{"compound": "amorphous InGaZnO4", "system": "O atom (bonded to 2 In and 1 Zn; 2.94 Å from the defect) at an O vacancy (charge 0; the missing O was bonded to 1 In, 1 Ga and 2 Zn; nearest metals In at 1.7 Å, Ga at 1.7 Å, Zn at 2.4 Å, Zn at 2.8 Å and In at 3.6 Å)", "method": "LAK on r²SCAN geometries", "remark": "such values missed their lab check; a learned potential made the glass", "C_Q (e²qQ/h) of ¹⁷O [MHz]": 3.71}